Calculated properties

We ran PBEsol ΔSCF on HSE06 geometries on a Si atom (bonded to 3 N at 1.79 to 1.86 Å and 1 Ga at 2.47 Å; 1.6 Å from the defect's centre; 0.8 Å into the amorphous Si3N4 from the interface at the N face (000-1) of Al0.25Ga0.75N) at an N vacancy (charge -1; 0.8 Å into the Al0.25Ga0.75N from the interface at the N face (000-1) of Al0.25Ga0.75N) in a stack of Si₃N₄ on polar Al₀.₂₅Ga₀.₇₅N surfaces (remark: atoms' shifts narrowly missed their lab check; one small model of the interface; the frozen core made Si's shifts 12% too large in test molecules) and found that its Si 2p BE shift vs. the same atom without the defect is -0.98 eV, its contribution of initial-state effects to the silicon 2p XPS shift compared with the same atom without the defect is -0.44 eV and its final-state (screening) contribution to the Si 2p binding energy shift relative to the same atom in the defect-free structure is -0.54 eV.

When a Si atom (bonded to 1 B at 2.08 Å and 3 Si at 2.32 to 2.37 Å; bonded to the added B; 1.9 Å into the Si from the interface) at a Si dangling bond (backed by two Si and one O) with B in place of the Si (charge 0; 0.9 Å into the Si from the interface) in a stack of HfO₂-covered Si(001) is calculated with r²SCAN ΔSCF on HSE06 geometries (remark: atoms' shifts narrowly missed their lab check; one small model of the interface; the frozen core made Si's shifts 12% too large in test molecules), the Si 2p core-level shift relative to the mean binding energy inside defect-free Si is -0.18 eV.

We ran PBEsol ΔSCF on r²SCAN geometries on Irᵢ in 4H-carborundum (4H polytype, charge +3, atom: Si with 4 C at 1.75 to 2.04 Å and 1 Ir at 2.20 Å, 2.2 Å from the defect) (remark: such values missed their lab check; the frozen core may make Si's shifts 10 to 20% too large) and found that its ΔEB(Si 2p) relative to the same site in the perfect lattice is 1.98 eV and its Si 2p BE shift referenced to the mean over Si sites in the pristine host is 2.00 eV.

We ran HSE06 ΔSCF on a Si atom (bonded to 3 O at 1.63 to 1.66 Å and 1 Si at 2.56 Å; 1.4 Å from the defect's centre; 3.2 Å into the amorphous SiO2 from the interface) at an O vacancy (charge 0; 2.2 Å into the amorphous SiO2 from the interface) in a stack of SiO₂ on Si₀.₅Ge₀.₅(001) pseudomorphic to Si (remark: atoms' shifts narrowly missed their lab check; one small model of the interface; the alloy is an ordered stand-in; the frozen core made Si's shifts 12% too large in test molecules; includes this model's interface dipole) and found that its ΔEB(Si 2p) with respect to the mean EB inside the Si₀.₅Ge₀.₅ without the defect is 3.73 eV.

When a Si atom (bonded to 3 N at 1.64 to 1.71 Å; 1.9 Å from the defect's centre; 4.5 Å into the amorphous Si3N4 from the interface at the N face (000-1) of GaN) at an N vacancy (charge +3; 5.3 Å into the amorphous Si3N4 from the interface at the N face (000-1) of GaN) in a stack of Si₃N₄ on polar GaN surfaces is calculated with PBEsol ΔSCF on HSE06 geometries (remark: atoms' shifts narrowly missed their lab check; one small model of the interface; includes a wider rearrangement of the stack; the frozen core made Si's shifts 12% too large in test molecules), the silicon 2p binding energy minus its average over the interior of the amorphous Si₃N₄ lacking the defect is 0.85 eV, the silicon 2p chemical shift excluding final-state screening, referred to the average photoemission line inside the amorphous Si₃N₄ film without the defect is 1.23 eV and the Si 2p final-state shift, referenced to the mean peak position in the interior of the pristine amorphous Si₃N₄ is -0.38 eV.

We ran PBEsol ΔSCF on r²SCAN geometries on O on P's site next to Si on Ga's site in zinc-blende GaP [F-43m] (charge 0, atom: Si with 1 O at 1.62 Å and 3 P at 2.26 to 2.37 Å, part of the defect) (remark: such values missed their lab check; one k-point can split like atoms by about 0.3 eV; the frozen core may make Si's shifts 10 to 20% too large) and found that its Si 2p core-level shift with respect to Si_Ga in the +1 charge state is -0.16 eV.

We ran PBEsol ΔSCF on HSE06 geometries on a Si atom (bonded to 3 O at 1.64 to 1.67 Å and 1 Si at 2.63 Å; 1.3 Å from the defect's centre; 3.6 Å into the amorphous SiO2 from the interface at the C face (000-1) of 4H-SiC) at an O vacancy (charge 0; 2.5 Å into the amorphous SiO2 from the interface at the C face (000-1) of 4H-SiC) in a stack of SiO₂/4H-SiC structure with polar interfaces (remark: atoms' shifts narrowly missed their lab check; one small model of the interface; the frozen core made Si's shifts 12% too large in test molecules; includes this model's interface dipole) and found that its ΔEB(Si 2p) relative to the mean EB inside the 4H-SiC without the defect is 1.60 eV, its Si 2p core-level shift in the initial-state approximation, relative to the average for atoms inside the 4H-SiC in the absence of the defect is 0.98 eV and its Si 2p CLS, final-state part (ref. mean line inside defect-free 4H-SiC) is 0.62 eV.

We ran r²SCAN ΔSCF on HSE06 geometries on a Si atom (bonded to 3 O at 1.58 to 1.79 Å and 1 N at 1.74 Å; 1.9 Å from the defect's centre; 1.0 Å into the amorphous SiO2 from the interface at the N face (000-1) of GaN) at an O vacancy (charge +2; 2.7 Å into the amorphous SiO2 from the interface at the N face (000-1) of GaN) in a stack of SiO₂ on polar GaN surfaces (remark: atoms' shifts narrowly missed their lab check; one small model of the interface; the frozen core made Si's shifts 12% too large in test molecules) and found that its silicon 2p binding energy minus its average over the interior of the amorphous SiO₂ lacking the defect is 1.42 eV.

We ran r²SCAN ΔSCF on HSE06 geometries on a Si atom (bonded to 3 N at 1.70 to 1.71 Å and 1 Sb at 2.62 Å; bonded to the added Sb; 4.7 Å into the amorphous Si3N4 from the other interface) at a Si dangling bond (backed by three N) with Sb in place of the Si (charge -2; 6.5 Å into the amorphous Si3N4 from the interface) in a stack of SiO₂-on-Si₃N₄ structure (remark: atoms' shifts narrowly missed their lab check; one small model of the interface; the defect has rebonded away from its first site; the frozen core made Si's shifts 12% too large in test molecules) and found that its Si 2p BE shift vs. the same atom without the defect is -2.45 eV.

When a Si atom (bonded to 2 Si at 2.31 to 2.35 Å and 1 Ge at 2.40 Å; 2.4 Å from the defect's centre; 1.7 Å into the Si0.75Ge0.25 from the Si0.75Ge0.25/SiO2 interface at the channel's upper face) at a Si vacancy with added 3 H (charge -1; 3.2 Å into the Si0.75Ge0.25 from the Si0.75Ge0.25/SiO2 interface at the channel's upper face) in a stack of HfO₂ with an interfacial layer of SiO₂ on Si₀.₇₅Ge₀.₂₅(001) strained to match silicon is calculated with HSE06 ΔSCF (remark: atoms' shifts narrowly missed their lab check; one small model of the interface; the alloy is an ordered stand-in; the frozen core made Si's shifts 12% too large in test molecules), the ΔEB(Si 2p) with respect to the mean EB inside the Si₀.₇₅Ge₀.₂₅ without the defect is -1.48 eV.

We ran PBEsol ΔSCF on HSE06 geometries on a Si atom (bonded to 3 Si at 2.35 to 2.54 Å; 2.1 Å from the defect's centre; 6.2 Å into the Si0.75Ge0.25 from the interface) at a Ge vacancy (charge 0; 7.7 Å into the Si0.75Ge0.25 from the interface) in a stack of SiO₂ on Si₀.₇₅Ge₀.₂₅(001) pseudomorphic to Si (remark: atoms' shifts narrowly missed their lab check; one small model of the interface; the alloy is an ordered stand-in; the frozen core made Si's shifts 12% too large in test molecules) and found that its Si 2p BE shift vs. the same atom without the defect is -0.11 eV, its contribution of initial-state effects to the silicon 2p XPS shift compared with the same atom without the defect is 0.46 eV and its final-state (screening) contribution to the Si 2p binding energy shift relative to the same atom in the defect-free structure is -0.57 eV.

When Nb_Si in zinc-blende Si₀.₅Ge₀.₅ (an ordered alloy, charge +1, atom: Si with 4 Ge at 2.41 to 2.49 Å and 1 Nb at 3.17 Å, 3.2 Å from the defect) is calculated with HSE06 ΔSCF on r²SCAN geometries (remark: such values missed their lab check; one k-point can split like atoms by about 0.3 eV; the frozen core may make Si's shifts 10 to 20% too large), the Si 2p core-level shift (CLS) referenced to the ideal bulk crystal is 0.36 eV.

We ran r²SCAN ΔSCF on a Si_Hf-La_Hf pair in hafnium orthosilicate [I4₁/amd] (charge -1, atom: Si with 5 O at 1.72 to 1.84 Å, part of the defect) (remark: such values missed their lab check; the frozen core may make Si's shifts 10 to 20% too large) and found that its Si 2p core-level shift (CLS) referenced to the ideal bulk crystal is 2.10 eV, its initial-state component of the silicon 2p XPS chemical shift, referenced to the defect-free host is 2.35 eV and its ΔEB(Si 2p) due to final-state effects (vs. the pristine host) is -0.25 eV.

We ran PBEsol ΔSCF on HSE06 geometries on a Si atom (bonded to 4 Si at 2.36 to 2.63 Å; 2.1 Å from the defect's centre; 3.4 Å into the Si from the interface) at a Si vacancy (charge -1; spin moment 1 μB; 2.1 Å into the Si from the interface) in a stack of SiO₂ on Si(001) under 1.5% biaxial tensile strain (remark: atoms' shifts narrowly missed their lab check; one small model of the interface; the mean of any spin-split line; atoms move off their sites; the frozen core made Si's shifts 12% too large in test molecules) and found that its Si 2p BE shift vs. the same atom without the defect is -0.78 eV.

We ran r²SCAN ΔSCF on HSE06 geometries on a Si atom (bonded to 3 O at 1.60 to 1.63 Å and 1 Si at 2.38 Å; 1.4 Å from the defect's centre; 4.9 Å into the amorphous SiO2 from the interface) at an O vacancy (charge 0; 5.7 Å into the amorphous SiO2 from the interface) in a stack of interface model of orthorhombic Hf₀.₅Zr₀.₅O₂(100) on a-SiO₂ (remark: atoms' shifts narrowly missed their lab check; one small model of the interface; the alloy is an ordered stand-in; the frozen core made Si's shifts 12% too large in test molecules) and found that its Si 2p BE shift vs. the same atom without the defect is -0.83 eV.

When a Si_Ge-Al_Ge pair in quartz-type germanium oxide (charge -1, atom: Si with 4 O at 1.59 to 1.65 Å, part of the defect) is calculated with PBEsol ΔSCF on r²SCAN geometries (remark: such values missed their lab check; the frozen core may make Si's shifts 10 to 20% too large), the Si 2p core-level shift with respect to Si_Ge in the 0 charge state is -0.97 eV.

We ran LAK ΔSCF on r²SCAN geometries on a Si atom (bonded to 2 O at 1.63 to 1.70 Å and 2 N at 1.64 to 1.76 Å; bonded to the added N; 2.1 Å into the amorphous SiO2 from the electrode's outer plane) at N on O's site (1.9 Å into the amorphous SiO2 from the electrode's outer plane) in a stack of amorphous SiO₂ sandwiched between TiN(001) electrodes with 1.7 additional O atoms/nm² (remark: atoms' shifts narrowly missed their lab check; one small model of the interface; the frozen core made Si's shifts 12% too large in test molecules) and found that its Si 2p BE shift vs. the same atom without the defect is -1.05 eV.

When a Si atom (bonded to 4 Si at 2.34 to 2.35 Å; 2.7 Å from the defect's centre; 7.1 Å into the Si from the Si/SiO2 interface at the channel's lower face) at interstitial H (charge -1; 7.4 Å into the Si from the Si/SiO2 interface at the channel's lower face) in a stack of Hf₀.₅Zr₀.₅O₂/SiO₂ bilayer on (001) silicon is calculated with r²SCAN ΔSCF on HSE06 geometries (remark: atoms' shifts narrowly missed their lab check; one small model of the interface; the frozen core made Si's shifts 12% too large in test molecules), the Si 2p core-level shift relative to the mean binding energy inside defect-free Si is -0.43 eV.

We ran PBEsol ΔSCF on HSE06 geometries on a Si atom (bonded to 4 O at 1.60 to 1.64 Å; 2.8 Å from the defect's centre; 3.6 Å into the amorphous SiO2 from the interface) at an O vacancy (charge 0; 2.9 Å into the amorphous SiO2 from the interface) in a stack of a-SiO₂/a-InGaZnO₄ stack (model 2) (remark: atoms' shifts narrowly missed their lab check; one small model of the interface; includes a wider rearrangement of the stack; atoms move off their sites; the carrier is trapped on other atoms nearby; the frozen core made Si's shifts 12% too large in test molecules) and found that its Si 2p BE shift vs. the same atom without the defect is -0.08 eV, its contribution of initial-state effects to the silicon 2p XPS shift compared with the same atom without the defect is -0.06 eV and its final-state (screening) contribution to the Si 2p binding energy shift relative to the same atom in the defect-free structure is -0.02 eV.

We ran r²SCAN ΔSCF on HSE06 geometries on a Si atom (bonded to 2 O at 1.58 to 1.66 Å and 2 N at 1.72 to 1.87 Å; 2.5 Å from the defect's centre; 1.4 Å into the amorphous Si2N2O from the interface) at a Si dangling bond (backed by two N and one O) (charge +1; 3.6 Å into the amorphous Si2N2O from the interface) in a stack of Si₂N₂O-covered Si(001) (remark: atoms' shifts narrowly missed their lab check; one small model of the interface; the frozen core made Si's shifts 12% too large in test molecules; includes this model's interface dipole) and found that its Si 2p core-level shift relative to the mean binding energy inside defect-free Si is 4.40 eV.

When Au on Si's site next to interstitial Na in diamond cubic Si [Fd-3m] (charge -2, atom: Si with 3 Si at 2.32 to 2.40 Å, 1 Au at 2.44 Å and 1 Na at 2.76 Å, 2.4 Å from the defect) is calculated with r²SCAN ΔSCF (remark: such values missed their lab check; one k-point can split like atoms by about 0.3 eV; the frozen core may make Si's shifts 10 to 20% too large), the Si 2p core-level shift (CLS) referenced to the ideal bulk crystal is -1.18 eV, the initial-state component of the silicon 2p XPS chemical shift, referenced to the defect-free host is -1.12 eV and the ΔEB(Si 2p) due to final-state effects (vs. the pristine host) is -0.06 eV.

We ran PBEsol ΔSCF on HSE06 geometries on a Si atom (bonded to 2 O at 1.70 to 1.72 Å and 2 Si at 2.34 to 2.36 Å; 4.4 Å from the defect's centre; 0.6 Å into the Si from the interface) at interstitial H (charge +1; 1.5 Å into the amorphous Al2O3 from the interface) in a stack of Al₂O₃-covered Si(001) (remark: atoms' shifts narrowly missed their lab check; one small model of the interface; the frozen core made Si's shifts 12% too large in test molecules) and found that its Si 2p core-level shift relative to the mean binding energy inside defect-free Si is 2.17 eV, its initial-state contribution to the Si 2p core-level shift relative to the mean line position inside the defect-free Si is 1.74 eV and its final-state contribution to the Si 2p core-level shift relative to the mean line inside defect-free Si is 0.43 eV.

We ran PBEsol ΔSCF on HSE06 geometries on a Si atom (bonded to 3 Si at 2.35 to 2.49 Å; 2.1 Å from the defect's centre; 7.5 Å into the Si0.75Ge0.25 from the other interface) at a Si vacancy (charge 0; 7.6 Å into the Si0.75Ge0.25 from the interface) in a stack of Si₀.₇₅Ge₀.₂₅ grown pseudomorphically on Si(001) (remark: atoms' shifts narrowly missed their lab check; one small model of the interface; the frozen core made Si's shifts 12% too large in test molecules) and found that its Si 2p BE shift vs. the same atom without the defect is -0.11 eV, its contribution of initial-state effects to the silicon 2p XPS shift compared with the same atom without the defect is 0.34 eV and its final-state (screening) contribution to the Si 2p binding energy shift relative to the same atom in the defect-free structure is -0.45 eV.

We ran HSE06 ΔSCF on r²SCAN geometries on a Te_As-Si_As pair in gallium(III) arsenide (charge 0, atom: Si with 4 Ga at 2.36 to 2.38 Å, part of the defect) (remark: such values missed their lab check; one k-point can split like atoms by about 0.3 eV; the frozen core may make Si's shifts 10 to 20% too large) and found that its Si 2p core-level shift with respect to Si_Ga in the +1 charge state is -2.76 eV.

When a Si atom (bonded to 1 O at 1.68 Å, 2 Si at 2.39 to 2.48 Å and 1 Ge at 2.47 Å; 1.3 Å from the defect's centre; 0.3 Å into the Si0.5Ge0.5 from the Si0.5Ge0.5/SiO2 interface at the channel's upper face) at an O vacancy (charge 0; 0.1 Å into the amorphous SiO2 from the Si0.5Ge0.5/SiO2 interface at the channel's upper face) in a stack of HfO₂ with an interfacial layer of SiO₂ on Si₀.₅Ge₀.₅(001) strained to match silicon is calculated with PBEsol ΔSCF on HSE06 geometries (remark: atoms' shifts narrowly missed their lab check; one small model of the interface; the alloy is an ordered stand-in; the frozen core made Si's shifts 12% too large in test molecules), the Si 2p BE shift vs. the same atom without the defect is -0.63 eV, the contribution of initial-state effects to the silicon 2p XPS shift compared with the same atom without the defect is -0.22 eV and the final-state (screening) contribution to the Si 2p binding energy shift relative to the same atom in the defect-free structure is -0.41 eV.

When La_Zr in zirconium orthosilicate [I4₁/amd] (charge -1, atom: Si with 4 O at 1.61 to 1.63 Å, 3.1 Å from the defect) is calculated with r²SCAN ΔSCF (remark: such values missed their lab check; the frozen core may make Si's shifts 10 to 20% too large), the Si 2p core-level shift (CLS) referenced to the ideal bulk crystal is -0.45 eV, the initial-state component of the silicon 2p XPS chemical shift, referenced to the defect-free host is -0.45 eV and the ΔEB(Si 2p) due to final-state effects (vs. the pristine host) is 0.00 eV.

When a Si atom (bonded to 2 Si at 2.37 to 2.50 Å and 1 Ge at 2.41 Å; 1.9 Å from the defect's centre; 3.5 Å into the Si0.5Ge0.5 from the interface) at a Si vacancy (charge -1; spin moment 1 μB; 4.9 Å into the Si0.5Ge0.5 from the interface) in a stack of pseudomorphic Si0.5Ge0.5 on Si(001) is calculated with PBEsol ΔSCF on HSE06 geometries (remark: atoms' shifts narrowly missed their lab check; one small model of the interface; the mean of any spin-split line; includes a move of the unpaired electrons, which photoemission may not show; the frozen core made Si's shifts 12% too large in test molecules), the Si 2p BE shift vs. the same atom without the defect is -0.11 eV.

When a Si atom (bonded to 3 Si at 2.35 to 2.41 Å; 2.1 Å from the defect's centre; 5.1 Å into the Si from the interface) at a Si vacancy (charge -1; spin moment 1 μB; 3.8 Å into the Si from the interface) in a stack of Si₃N₄-covered Si(001) is calculated with r²SCAN ΔSCF on HSE06 geometries (remark: atoms' shifts narrowly missed their lab check; one small model of the interface; the mean of any spin-split line; atoms move off their sites; the frozen core made Si's shifts 12% too large in test molecules), the Si 2p BE shift vs. the same atom without the defect is -1.00 eV.

When a Si atom (bonded to 1 O at 1.65 Å and 3 Si at 2.37 to 2.49 Å; 1.3 Å from the defect's centre; 0.4 Å into the Si from the Si/SiO2 interface at the channel's upper face) at an O vacancy (charge 0; 0.1 Å into the amorphous SiO2 from the Si/SiO2 interface at the channel's upper face) in a stack of HfO₂/SiO₂ bilayer on (001) silicon is calculated with r²SCAN ΔSCF on HSE06 geometries (remark: atoms' shifts narrowly missed their lab check; one small model of the interface; the frozen core made Si's shifts 12% too large in test molecules), the Si 2p core-level shift relative to the mean binding energy inside defect-free Si is 1.19 eV.